Crystal  Symmetry  System  Method  Remark  Result
Ca1 Mg1 Nb2 P4  P4/mmm  fixed CaMgTi2P4 cell  GGA-PBE  doubtful  DOS near EF (about ±0.2 eV) 0.357 states/eV per atom
Al1 In1 O4 Zn1  R3m  +2% isotropic strain within the (0001) plane  GGA-PBE  -  cell length a 3.361 Å; length of lattice vector c 25.50 Å; ρ 5.415 g/cm³; average nearest-neighbor distance ⟨dNN⟩ 1.970 Å; minimum first-shell distance around Al 1.874 Å; maximum distance from Al to its first-shell neighbors 1.940 Å
HfZrO4  Cmmm  -  MACE-MPA-0 (machine-learned potential)  -  relative energy vs. the R-3m polymorph -39.89 meV atom⁻¹
ordered Cd0.5Zn0.5Te  R3m  fixed CdCrTe2 cell  GGA-PBEsol  -  average nearest-neighbor distance ⟨dNN⟩ 2.680 Å; average of the 4 shortest interatomic distances from the Zn site 2.674 Å
ordered Sn0.2Si0.8C  R3m  +0.75% isotropic strain within the (10-10) plane  GFN1-xTB (tight binding)  -  mean atomic volume 12 Å^3/atom
Bi2 Ge1 In2 Te7  P-3m1  -  rVV10  -  heat of formation -0.2 eV per atom
O6 Sn1 Sr2 Zr1  Pmm2  -  HSE06@PBE  -  calculated lowest direct bandgap 4.760 eV
Cu3 Rh1  Cmme  pressure: 6 GPa  GGA-PBE  -  mean atomic volume 12 Å^3/atom